Calculated properties

Task: estimate the RPBE result for a single Ru adatom on Cu(100) with Mn in a quarter of its top layer (remark: the same calculation in r2SCAN+rVV10 missed its lab check on metal adatoms; functionals disagree on its spin; the added element's arrangement is assumed).
Answer: E_ads (vs. isolated atom, negative = bound) -3.719 eV

Task: estimate the r2SCAN+rVV10 result for a single Co adatom on one layer of pseudomorphic Au on Ru(0001) (remark: this method missed its lab check on metal adatoms; the added element's arrangement is assumed).
Answer: E_ads (vs. isolated atom, negative = bound) -2.820 eV